Task: estimate the r²SCAN result for hydrogen interstitial defect in amorphous In-Si-Zn oxide of metal composition In:Si:Zn = 3:1:2 (145-atom supercell, sample 1, EF at the CBM, referenced to ½H₂) (remark: a learned potential made the glass; not checked against measurements; includes a lasting rearrangement of the glass).
Answer: formation energy E_f at the most favorable site for OH with two neighboring trapped electrons at charge -1 0.68 eV